DFT results

HSE06-D3(BJ)//r2SCAN+rVV10 predicts that the reaction [C5H7O2]* + Hf(MeCp)2Me(OMe) → Me* + [C5H7O2]Hf(MeCp)2(OMe) (Hf(MeCp)2Me(OMe) = methoxo(methyl)bis(methylcyclopentadienyl)hafnium) at a full inhibitor layer of acetylacetone (enol) (bound by Hacac + NH2* → C5H7O2* + NH3; 3.4 per nm²), less one molecule per cell, on a-Si3N4 with 4.3 NH2/nm² and 4.3 NH/nm² (1.16 nm² cell) (remark: not checked against measurements; a higher saddle may lie on the way; an unconfirmed saddle; its edge-sharing tetrahedra may be unusually reactive; one patch of a glass that a learned potential made; the slab has a lower form) has a transition-state energy (relative to the separated reactants) of 2.69 eV and an activation barrier (from the adsorbed state) of 3.63 eV. optB88-vdW//r2SCAN+rVV10 predicts that the reaction [C2H3O2]* + Hf(OiPr)4 → OiPr* + [C2H3O2]Hf(OiPr)3* (Hf(OiPr)4 = tetraisopropoxohafnium) at a full inhibitor layer of acetic acid (bound by AcOH → C2H3O2* + ½ H2; 7.4 per nm²), less one molecule per cell, on clean W(110) (1.48 nm² cell) (remark: not checked against measurements; from a constrained structure, not a true saddle) has a transition-state energy (relative to the separated reactants) of 3.64 eV and an activation barrier (from the adsorbed state) of 4.66 eV. ωB97M-V//r2SCAN+rVV10 gives the reaction O-[C3H9Si]* + RuCpEt(CO)2 → O-Ru(C5H5)(CO)2* + [C3H9Si]Et (RuCpEt(CO)2 = dicarbonyl(cyclopentadienyl)(ethyl)ruthenium) at a full inhibitor layer of (dimethylamino)trimethylsilane (bound by SiMe3(NMe2) + H* → SiC3H9* + C2H7N; 0.7 per nm²) on methylated amorphous SiO2 (a model of SiOCH), with 2.8 Si-CH3 and 1.4 OH per nm² (1.45 nm² cell) (remark: not checked against measurements; a higher saddle may lie on the way; a spectator ligand has slipped on or left its metal; one patch of a glass that a learned potential made; the slab may have a lower form) a transition-state energy (relative to the separated reactants) of 3.07 eV and an activation barrier (from the adsorbed state) of 3.77 eV. r2SCAN+rVV10 gives the reaction Si-O + H2O → Si-OH + H-O of one molecule with one Si-O bond in Si44O66 model of amorphous SiOₓ with x = 1.5 (at one 1.6 Å bond picked as typical, with the attacked Si bonded to 4 O, and the leaving O to 2 Si at an angle of 156° to the bond) (remark: barely checked against measurements; the glass is a bond-switching model; probably about 0.2 eV too low, to judge by coupled cluster on molecules; the attacked bond doesn't fully break; a higher saddle may lie on the way) a transition-state energy (relative to the free gas and the empty glass) of 1.28 eV and an activation barrier (from the molecule's lowest state beside the bond) of 1.29 eV. r2SCAN+rVV10 gives the reaction O-H* + MoCp2H2 → O-MoH2(C5H5)* + CpH (MoCp2H2 = bis(cyclopentadienyl)dihydridomolybdenum) at a full inhibitor layer of acetylacetone (enol) (bound by Hacac + OH* → C5H7O2* + H2O; 3.6 per nm²) on amorphous Al2O3 with 7.2 OH per nm² (1.11 nm² cell) (remark: not checked against measurements; from a constrained structure, not a true saddle; one patch of a glass that a learned potential made; the slab has a lower form) a transition-state energy (relative to the separated reactants) of 4.23 eV, an activation barrier (from the adsorbed state) of 4.87 eV and a shift of the transition-state energy by the inhibitor (inhibited less uninhibited surface, each at its best site) of 3.61 eV. rev-vdW-DF2//r2SCAN+rVV10 gives the reaction MoCl5 → MoCl4* + Cl* at a full inhibitor layer of 1-hexyne (bound by BuCCH → C6H9* + ½ H2; 5.6 per nm²), less one molecule per cell, on clean (100) surface of TiN (1.78 nm² cell) (remark: not checked against measurements; from a constrained structure, not a true saddle; the inhibitors move aside, over an unknown barrier; the top may be a constrained point on the way into the layer) a transition-state energy (relative to the separated reactants) of -0.71 eV and a shift of the transition-state energy by the inhibitor (inhibited less uninhibited surface, each at its best site) of 4.12 eV. ωB97M-V//r2SCAN+rVV10 gives the reaction O-[C5H13O2Si]* + MoO2Cl2 → O-MoOCl2(O[C5H13O2Si])* at a full inhibitor layer of trimethoxy(propyl)silane (bound by Si(nPr)(OMe)3 + H* → SiC5H13O2* + CH4O; 2.0 per nm²) on a-TiO2 with an OH site density of 4.1 sites/nm² (1.46 nm² cell) (remark: not checked against measurements; an unconfirmed saddle; one patch of a glass that a learned potential made) a transition-state energy (relative to the separated reactants) of 0.68 eV and an activation barrier (from the adsorbed state) of 2.05 eV. r2SCAN+rVV10 gives the reaction Si-C + H2O → Si-OH + H-C of one molecule with one Si-C bond in a-SiC:H (42 at.% H, Si40C44H60) (at one 1.88 Å bond picked as typical, with the attacked Si bonded to 4 C, and the leaving C to 2 H and 2 Si at angles of 107°, 108° and 111° to the bond) (remark: barely checked against measurements; the glass is a bond-switching model; probably about 0.2 eV too low, to judge by coupled cluster on molecules) a transition-state energy (relative to the free gas and the empty glass) of 2.50 eV and an activation barrier (from the molecule's lowest state beside the bond) of 2.94 eV. optB88-vdW//r2SCAN+rVV10 gives the reaction [C6H5N]H* + SiH(NMe2)3 → [C6H5N]SiH(NMe2)2* + HNMe2 (SiH(NMe2)3 = tris(dimethylamino)silane) at a full inhibitor layer of aniline (bound by aniline → C6H6N* + ½ H2; 1.9 per nm²) on bare Ru(0001) (1.57 nm² cell) (remark: not checked against measurements) a transition-state energy (relative to the separated reactants) of 0.30 eV and an activation barrier (from the adsorbed state) of 1.36 eV. r2SCAN+rVV10 gives the reaction HfCl4 → HfCl3* + Cl* at a full inhibitor layer of butanethiol (bound by BuSH → C4H9S* + ½ H2; 6.1 per nm²) on bare Co(0001) (1.47 nm² cell) (remark: not checked against measurements; an inhibitor lifts off the surface, over an unknown barrier; from a constrained structure, not a true saddle; includes a rearrangement of the surface) a transition-state energy (relative to the separated reactants) of 1.92 eV, an activation barrier (from the adsorbed state) of 2.23 eV and a shift of the transition-state energy by the inhibitor (inhibited less uninhibited surface, each at its best site) of 3.99 eV. HSE06-D3(BJ)//r2SCAN+rVV10 gives the reaction O-H* + Hf(NMe2)4 → O-Hf(NMe2)3* + HNMe2 (with further changes of bonds; Hf(NMe2)4 = tetrakis(dimethylamido)hafnium) on amorphous Si2N2O surface terminated with 1.7 NH2, 3.4 OH and 3.4 NH groups per nm² (1.18 nm² cell) (remark: r2SCAN+rVV10 missed its lab check on barriers; its edge-sharing tetrahedra may be unusually reactive; one patch of a glass that a learned potential made; the slab has a lower form) a transition-state energy (relative to the separated reactants) of -1.45 eV and a largest barrier from a minimum on the path itself of 0.23 eV. r2SCAN on r2SCAN+rVV10 geometries gives the reaction Si-N + NH3 → Si-NH2 + H-N of one molecule with one Si-N bond in amorphous SiOCN with 11% H (modelled as Si40O40N18C10H14) (at one 1.77 Å bond picked as typical, with the attacked Si bonded to 1 O, 2 N and 1 C, and the leaving N to 3 Si at angles of 107° and 122° to the bond) (remark: barely checked against measurements; the glass is a bond-switching model; probably about 0.2 eV too low, to judge by coupled cluster on molecules; leaves out any barrier to the bond's final parting) a transition-state energy (relative to the free gas and the empty glass) of 3.83 eV.